zinc blende BSb, (110) surface plane, 9.3-Å-thick slab; GGA-PBE; EA: 4.54 eV
orthorhombic IrAgSi2 [No. 31], (100) surface plane, 3.6-Å-thick slab; GGA-PBEsol; D(E) averaged from about 0.2 eV below to about 0.2 eV above EF: 0.354 states/eV per atom
Y2Ni2BiSb [R3m]; GGA-PBEsol; volume per atom: 21.1 A^3/atom
rhombohedral SnPb3C2Ge2 [No. 160]; GGA-PBEsol (remark: doubtful: the cell and its end members may not have kept one structure); excess enthalpy over a mechanical mixture of R3m Pb2CGe and R3m Sn2CGe: -40.09 meV atom⁻¹
Pt6Se5STe6 [P31m]; PET-OMat-S (machine-learned potential) (remark: doubtful: it includes the strain energy of another functional's geometry); formation energy: -0.37 eV atom⁻¹
trigonal ZrSnS3Se [No. 156]; r2SCAN+D3(BJ); lattice parameter a: 3.703 Å; unit-cell edge length c: 11.93 Å
monoclinic GaScO3 [No. 12], (100) surface plane, 19.0-Å-thick slab; GGA-PBE; surface energy σ: 0.51 J/m^2
CaZn3F8 [Pm-3m]; SevenNet-0 (machine-learned potential); formation energy: -2.56 eV atom⁻¹
Sn2SiGeO8 [Immm]; WC (remark: doubtful: it includes the strain energy of another functional's geometry); formation energy: -1.87 eV atom⁻¹
Ag2GaAlO4 [P-3m1], Si substituting for Ga, 1 in 4; GGA-PBE (remark: doubtful: it includes the strain energy of another functional's geometry); substitution energy: -1.37 eV
AgCu2Sn [P21/m], (010) surface, 8.9 Å film; revPBE; surface energy σ: 0.77 J/m^2
hexagonal Li2SrHfGe2 [No. 189], neutral strontium-site vacancy, 36-atom host supercell; GGA-PBE; maximum change in position of a host atom: 0.256 Å
hexagonal MoSiC2 [No. 186], neutral silicon-site vacancy, 32-atom host supercell; GGA-PBE; D(E) averaged from about 0.4 eV below to about 0.4 eV above EF: 0.395 states/eV per atom
trigonal Zr2VN3 [No. 164]; PET-OMAD-S (machine-learned potential); volume per atom: 10.6 A^3/atom
rock salt TiN, (001) surface plane, 10.5-Å-thick slab; LDA; surface energy σ: 1.82 J/m^2
GeAsSe, 2D form; GGA-PBE; EA: 3.75 eV
monoclinic ordered Ge0.7Si0.3 [No. 8]; GGA-PBEsol; lattice parameter a: 6.868 Å; length of lattice vector b: 3.966 Å; unit-cell edge length c: 16.34 Å
tetragonal TiVN2 [No. 123]; PET-OMat-S (machine-learned potential); bulk modulus K: 282 GPa
TaNbC2 [P-6m2], (11-20) surface, 5.5 Å film; LDA; E_vac − EF: 4.35 eV
rhombohedral ScAlO3 [No. 161]; GGA-PBE; directionally averaged hole effective mass (harmonic mean): 1.095 m_0; isotropic shear modulus μ (Hill approximation): 98.35 GPa; Hill Young's modulus EH: 249.1 GPa; elastic stiffness constant C11: 363.3 GPa; elastic stiffness constant C12: 163.8 GPa; elastic stiffness constant C13: 89.30 GPa; vs lab value: ScAlO3 (perovskite, Pnma): shear modulus 140 GPa (isotropic aggregate value)
monoclinic ordered In0.4Ga0.6P [No. 8], lead substituting for gallium (site 3 of 3), 11.1% Pb substitution; PBE0; calculated width of the largest electronic gap close to EF: 0.861 eV; calculated HOMO-LUMO energy gap ΔEHL: 0.751 eV; total magnetic moment per cell: 1 Bohr magnetons; largest atomic spin magnetic moment: 0.079 Bohr magnetons; vs lab value: In0.4Ga0.6P (alloy, F-43m): optical gap 1.85 eV (continuous film 3-3.5 nm thick on GaP(111), ion-implanted and annealed, light absorption edge extrapolation)
monoclinic In2GaAlAs4 [No. 8]; GGA-PBE; closest atom–atom distance: 2.475 Å
rhombohedral InGa2Al2Sb5 [No. 160]; LDA (remark: doubtful: it includes the strain energy of another functional's geometry); formation energy: -0.14 eV atom⁻¹
cubic AgCuNiSn [No. 216]; r²SCAN; formation energy: 0.05 eV atom⁻¹